Task: estimate the r²SCAN+SOC result for NaCuI6 in P-1.
Answer: calculated smallest direct gap 0.464 eV

Task: estimate the TASK result for CS2 in Cmce.
Answer: hole mass (harmonic mean over directions) 2.034 m_e